Simulation summary

formula	system	method	remark	electric quadrupole interaction constant C_Q(⁶⁷Zn) [MHz]
amorphous InGaZnO₄ with a low mass density of 4.75 g cm⁻³	Zn atom (bonded to 3 O; 2.56 Å from the defect) at an O vacancy (charge +2; the missing O was bonded to 2 In and 1 Zn; nearest metals In at 2.5 Å, Zn at 2.6 Å, In at 2.7 Å, Ga at 3.3 Å and Ga at 3.6 Å)	HSE06 on r2SCAN geometries	such values missed their lab check; a learned potential made the glass; the structure isn't a minimum in HSE06; includes a lasting rearrangement of the glass	-55.5